Calculated properties

Cu2HgSiS4 in Pmn21, Tl substituting for Hg, 1 in 4 / WC (remark: doubtful) / cell spin magnetic moment 0.331 μ_B / maximum local spin moment 0.059 μ_B
Ag2 Br6 Na1 Sb1 in R3, neutral Ag self-interstitial, 30-atom cell / r2SCAN+D3(BJ) / cell spin magnetic moment 1 μ_B / maximum local spin moment 0.237 μ_B
AcPtI, neutral I-on-Pt antisite in a sheet, 24-atom cell / GAM (remark: doubtful) / cell spin magnetic moment 1 μ_B
Sr3MnN3 in Cmcm, Pt substituting for Mn, 1 in 4 / DFT (r2SCAN) / cell spin magnetic moment 1 μ_B / maximum local spin moment 1.346 μ_B
tetragonal zinc orthotitanate, P at the Zn position (4-fold site), 1 in 8 / DFT (r2SCAN) / cell spin magnetic moment 1 μ_B / maximum local spin moment 0.354 μ_B
beta-yttrium disilicate, Cr at the Si position, 16.7% Cr / r2SCAN+rVV10 / cell spin magnetic moment 2 μ_B / maximum local spin moment 1.468 μ_B
LiNbO3-type ZnTiO3 in R3c, Ca substituting for Ti, 1 in 8 / DFT (r2SCAN) / cell spin magnetic moment 2 μ_B / maximum local spin moment 0.209 μ_B
KICl2 in C2/c, neutral K interstitial, 32-atom cell / DFT (r2SCAN) / cell spin magnetic moment 1 μ_B / maximum local spin moment 0.185 μ_B
Br6 Pb2 Sn1 in R3̄m, Ga at the Sn position, 1 in 4 / DFT (LDA) (remark: doubtful: the moment doesn't fit the electron count, so bands are partly filled on this k-mesh) / cell spin magnetic moment 0.778 μ_B / maximum local spin moment 0.253 μ_B
Ca1 Cu1 O4 Pt1 in Imma, Sb at the Cu position, 1 in 4 / PBEsol+SOC / cell spin magnetic moment 1.99 μ_B / maximum local spin moment 0.520 μ_B / maximum magnitude of the site-projected orbital moment 0.028 μ_B
Cd4 Mg1 Te6 Zn1 in P3m1, Sb at the Te position (site 5 of 6), 4.17% Sb / MS-PBEl (remark: doubtful: the moment doesn't fit the electron count, so bands are partly filled on this k-mesh) / cell spin magnetic moment 0.555 μ_B / maximum local spin moment 0.109 μ_B
MnAu2Al in P63/mmc, neutral Au-on-Al antisite, 32-atom cell / SOGGA (remark: doubtful) / cell spin magnetic moment 34.25 μ_B